{"compound": "ferroelectric lithium tantalate", "space_group": "No. 161", "measured": "band gap = 4.7 eV", "method": "GLLB-SC", "theoretical band gap [eV]": 6.3}
{"compound": "IrO2", "space_group": "P42/mnm", "system": "-3% uniaxial strain along [110], other dimensions held", "measured": "unstrained IrO2 (rutile, P42/mnm): band gap = 0 eV (metallic, no gap)", "method": "r2SCAN+SOC", "theoretical band gap [eV]": 0.0}